Simulation summary

[transition-state theory on rev-vdW-DF2//r2SCAN+rVV10] a-HfO2 with an OH site density of 6.7 sites/nm², 1-octanethiol adsorbed, 2.39 nm² of surface per supercell (remark: not checked against measurements; one patch of a glass that a learned potential made): E_a(molecular desorption, 250 °C) in the Arrhenius rate law = 1.17 eV, lg(k_des/s⁻¹), molecular desorption, T = 150 °C = 5.6, lg(k_des/s⁻¹), molecular desorption, T = 250 °C = 8.3, lg(k_des/s⁻¹), molecular desorption, T = 350 °C = 10.1, lg(k_des/s⁻¹), molecular desorption, T = 450 °C = 11.4
[optB88-vdW//r2SCAN+rVV10] clean (100) surface of TiN, reaction [C2F3O2]* + Mo(CO)6 → [C2F3O2]Mo(CO)5* + CO at a full inhibitor layer of CF3COOH (bound by CF3COOH → C2O2F3* + ½ H2; 5.6 per nm²), 1.78 nm² of surface per supercell (remark: not checked against measurements; from a constrained structure, not a true saddle): apparent barrier (transition state vs. separated reactants) = 6.48 eV, surface reaction barrier starting from the adsorbed state = 6.93 eV
[transition-state theory on r2SCAN+rVV10] amorphous SiO2 with 4.1 OH per nm², reaction O-H* + NiCp2 → O-Ni(C5H5)* + CpH (NiCp2 = bis(cyclopentadienyl)nickel), 1.45 nm² cell, gas at 10 Pa (remark: not checked against measurements; one patch of a glass that a learned potential made; the reference surface relaxed to a lower form; the slab has a lower form): Arrhenius desorption energy E_des of the gaseous product, T = 250 °C = 0.69 eV, log10 of the product desorption prefactor in s⁻¹ (250 °C) = 16.7, log10 k_des (k_des in s⁻¹) for the gaseous product at 250 °C = 10.0
[r2SCAN+rVV10] β-Si3N4(0001) with 6.0 OH and 6.0 NH per nm², carrying the product of O-H* + MoCp2H2 → O-MoH(C5H5)2* + H2, H2 adsorbed, 1.50 nm² cell (remark: the slab has a lower form): adsorption-induced dipole moment per cell, positive if its positive end points away from the surface = 0.00 e Å, shift in the adsorption energy due to zero-point vibrations = 0.05 eV, adsorption entropy from harmonic vibrational frequencies at 250 °C and 1 bar = -67 J/(mol K)
[transition-state theory on rev-vdW-DF2//r2SCAN+rVV10] clean Cu(111) surface, RuO4 adsorbed on a full inhibitor layer of 1-octanethiol (bound by OctSH → C8H17S* + ½ H2; 6.1 per nm²), lateral cell area 1.48 nm², under 10 Pa of gas (remark: not checked against measurements; with estimated vibrations): log10 θ_eq of the intact molecule at 250 °C, neglecting reactions = -5.9
[transition-state theory on HSE06-D3(BJ)//r2SCAN+rVV10] amorphous WO3 surface bearing 4.1 OH groups per square nanometer, a model of the native oxide on W metal, reaction O-H* + Ru(EtCp)(dmpd) → O-Ru(dmpd)* + EtCpH (Ru(EtCp)(dmpd) = (2,4-dimethylpentadienyl)(ethylcyclopentadienyl)ruthenium), lateral cell area 1.46 nm², under 10 Pa of gas (remark: r2SCAN+rVV10 missed its lab check on sticking probabilities; one patch of a glass that a learned potential made): base-10 logarithm of the per-site net rate in s⁻¹ at 150 °C, assuming no competing reactions = 0.2, base-10 logarithm of the per-site net rate in s⁻¹ at 250 °C, assuming no competing reactions = 0.5, base-10 logarithm of the per-site net rate in s⁻¹ at 350 °C, assuming no competing reactions = 0.3, base-10 logarithm of the per-site net rate in s⁻¹ at 450 °C, assuming no competing reactions = 0.1
[optB88-vdW//r2SCAN+rVV10] clean W(110) surface, HfCl4 adsorbed on a full inhibitor layer of butylsilane (bound by SiH3(nBu) → SiC4H11* + ½ H2; 4.7 per nm²), less one molecule per cell,, 1.48 nm² of surface per supercell (remark: not checked against measurements; the reference layer relaxed to a lower form): adsorption energy for molecular (undissociated) adsorption, negative if favorable = -0.85 eV
[transition-state theory on rev-vdW-DF2//r2SCAN+rVV10] clean Ru(10-10) surface, MoO2Cl2 adsorbed on a full inhibitor layer of aniline (bound by aniline → C6H6N* + ½ H2; 3.3 per nm²), 0.92 nm² of surface per supercell (remark: not checked against measurements; its electronic state is in doubt; r2SCAN+rVV10's magnetism here may be an artefact; the inhibitors move aside, over an unknown barrier; with estimated vibrations): E_a(molecular desorption, 400 °C) in the Arrhenius rate law = 0.87 eV, lg(k_des/s⁻¹), molecular desorption, T = 250 °C = 8.9, lg(k_des/s⁻¹), molecular desorption, T = 400 °C = 10.8, lg(k_des/s⁻¹), molecular desorption, T = 550 °C = 12.0